DFT results

formula; space group; case; functional; remark; result; measured
BaZnAsF; P4/nmm, no. 129; arsenic vacancy; r²SCAN with HSE06 band edges; -; "transition level above valence band (+1/0) 0.97 eV; transition level below conduction band (+1/0) 0.03 eV"; -
Al2O3; Pbcn; (001) surface, ending in half a plane of O over O and Al, from the bulk band edges; HSE06; -; ionization potential 9.21 eV; -
beta-gallium(II) sulfide; -; sulfur-site chlorine; r²SCAN+rVV10 with HSE06 band edges; -; "unpaired electrons (charge +1) 0.00; unpaired electrons (charge 0) 1; unpaired electrons (charge -1) 0.00"; -
Ti2Rh2SbAs; Pm; S on As's site, site 1b at 0.12 0.5 0.87; HSE06; -; "transition level above valence band (+1/0) 1.24 eV; transition level below conduction band (+1/0) 0.26 eV"; -
4H-silicon carbide; -; defect pair of a carbon-on-silicon antisite and silicon-site phosphorus; HSE06; -; "transition level above valence band (+1/-1) 2.97 eV; transition level below conduction band (+1/-1) 0.17 eV"; -
Rb2Hg2SnTe4; C2/m; Hg on Sn's site, in the growth that favours it most; r²SCAN+rVV10 with HSE06 band edges; -; formation energy with Fermi level in mid gap 0.24 eV; -
Sc3MnGa3Ge2; P-62m, no. 189; neutral gallium vacancy, gallium chemical potential at its upper limit; r2SCAN; ends as Mn on Ga's site beside a vacancy of Mn; "unrelaxed formation energy 1.62 eV; change of net moment 0.7 μB"; -
CdZnO2; Pna21; Zn on Cd's site, in the growth that favours it most; r²SCAN with HSE06 band edges; -; formation energy with Fermi level in mid gap -0.07 eV; -
tetragonal zircon bismuth vanadate (1 0 0) surface; I4_1/amd, no. 141; O termination above BiVO2, from the bulk band edges; r2SCAN; -; electron affinity 4.79 eV; -
HfZr4N; C2/c, no. 15; neutral zirconium vacancy, at (0.1, 0.41, 0.95), Wyckoff 8f, μ_Zr at the Zr-rich limit; r2SCAN; -; defect formation energy 3.22 eV; -
C4H6N8S2; P2_1/c, no. 14; nitrogen-site oxygen, Wyck. 4e, frac. coords [0.07, 0.72, 0.49]; r²SCAN+rVV10 with HSE06 band edges; -; "transition level above valence band (+1/0) 0.81 eV; transition level below conduction band (+1/0) 3.75 eV; transition level above valence band (0/-1) 2.94 eV; transition level below conduction band (0/-1) 1.62 eV"; -
CdGa4P4S; R3m, no. 160; sulfur vacancy; r²SCAN with HSE06 band edges; further charges may be stable; "unpaired electrons (charge +2) 0.00; unpaired electrons (charge 0) 0.00; unpaired electrons (charge -1) 1; unpaired electrons (charge -2) 0.00"; -
Hf2CuAu (1 0 0) surface; P4mm, no. 99; HfCu termination above HfAu; r2SCAN; -; work function 3.43 eV; -
diamond cubic silicon; -; defect pair of carbon at a substitutional site and tellurium at a substitutional site; HSE06; -; "binding energy (positive if they attract) (C_Si(0) + Te_Si(+1) → C_Si–Te_Si(+1)) 0.52 eV; binding energy (positive if they attract) (C_Si(0) + Te_Si(0) → C_Si–Te_Si(0)) 1.01 eV"; -
HgGa4Sb4Se; R3m, no. 160; -; r²SCAN+rVV10; -; states at Fermi level with spin-orbit coupling 0.001 per eV per atom; -
Li2OsBr6; P-31m, no. 162; -; r²SCAN+rVV10; -; "layer electron affinity 5.80 eV; layer thickness between outermost nuclei 2.93 Å; layer strain when freed 0.3 %; layer spacing in the crystal 6.15 Å; shortest contact between layers 3.82 Å"; -
CdAl4O7 (1 1 1) surface; C2/c, no. 15; O termination above Cd, Al and O, from the bulk band edges; r2SCAN; -; electron affinity 3.76 eV; -
beryllium oxide; P6_3mc, no. 186; Zn_i diffusion, wurtzite, 2+ charge state; HSE06; -; migration barrier (within the (0 0 1) plane) 1.15 eV; -
PbSnTe2 (10-11) surface; R-3m, no. 166; half a plane of Sn termination above Te, from the bulk band edges; HSE06; -; ionization potential 4.45 eV; -
ferroelectric orthorhombic zirconia; -; sodium interstitial; r²SCAN with HSE06 band edges; further charges may be stable; "zero phonon line (hole capture at charge 0) 4.85 eV; relaxation energy (hole capture at charge 0) 0.98 eV; mean phonon energy (hole capture at charge 0) 61 meV; lower bound on the Huang Rhys factor (hole capture at charge 0) 16.2; classical barrier to nonradiative capture (hole capture at charge 0) 3.79 eV; emission peak if radiative (hole capture at charge 0) 3.87 eV"; -
Sc11Nb3O24; P1, no. 1; scandium vacancy, 1a (0.02, 0.8, 0.68); HSE06; -; "transition level above valence band (+3/+2) 0.58 eV; transition level below conduction band (+3/+2) 4.21 eV; transition level above valence band (+2/+1) 1.30 eV; transition level below conduction band (+2/+1) 3.50 eV; transition level above valence band (+1/0) 1.39 eV; transition level below conduction band (+1/0) 3.41 eV"; -
ScPd2Pb (1 1 1) surface; Fm-3m, no. 225; half a plane of Pb termination above Pd; r2SCAN; -; tensile surface stress averaged over directions 1.9 N/m; -
monoclinic gallium oxide; -; gallium-site magnesium, Wyck. 4i, x/a = 0.34, y/b = 0, z/c = 0.19; DD-RSH-CAM; further charges may be stable; emission width at 300 K (electron capture at charge 0) 0.76 eV; -
Bi3ScO6; R-3; interstitial Sc; HSE06; -; "transition level above valence band (+3/+1) 2.15 eV; transition level below conduction band (+3/+1) 1.31 eV"; -
hexagonal Ga2S3; P61; -; r2SCAN; -; "energy above hull 0.0 meV/atom; cohesive energy 3.72 eV/atom; density 3.56 g/cm³"; Ga2S3 (Cc): cohesive energy 3.92 eV per atom (heats of formation), density 3.7 g/cm³
niobium dioxide chloride; Pnma, no. 62; -; r²SCAN+rVV10; -; "exfoliation energy 15.4 meV/Å²; exfoliation energy 27 meV/atom; layer ionisation energy 8.53 eV; layer electron affinity 5.71 eV"; -
SrS2; I4/mcm; (112) surface, ending in S over Sr2S2; r2SCAN; -; surface energy 0.60 J/m²; -
Mg3CdTe4; P-4m2; -; r²SCAN+rVV10; -; "nearest neighbours (Mg–Te) 2.78 Å; nearest neighbours (Cd–Te) 2.82 Å"; -
Ti1−xZrx (x = 0.75); P6_3/mmc, no. 194; random alloy; r2SCAN; -; energy of formation 0.05 eV per atom; -
κ-Zr9Mo4B (10-11) surface; -; half a plane of Mo termination above Zr; r2SCAN; -; tensile surface stress averaged over directions 1.9 N/m; -
YAG (Y3Al5O12); Ia-3d; Y vacancy; r²SCAN with HSE06 band edges; -; "zero phonon line (electron capture at charge -2) 3.53 eV; relaxation energy (electron capture at charge -2) 1.29 eV; mean phonon energy (electron capture at charge -2) 66 meV; lower bound on the Huang Rhys factor (electron capture at charge -2) 19.4; classical barrier to nonradiative capture (electron capture at charge -2) 0.97 eV; emission peak if radiative (electron capture at charge -2) 2.24 eV"; -
beta-Si3N4; P63/m; Al on Si's site next to Si on N's site; r2SCAN; Al_Si–Si_N(+4) may not be converged; transition level above valence band (+4/+2) -0.20 eV; -